GaZnAgTe3 (space group Cm), Si atom occupying a Ga lattice site, in the growth that favours it most
functional: r2SCAN+rVV10 with HSE06 band edges
formation energy with Fermi level at valence band top (charge +1): 0.34 eV
formation energy with Fermi level at valence band top (charge 0): 1.19 eV
formation energy with Fermi level at valence band top (charge -1): 2.36 eV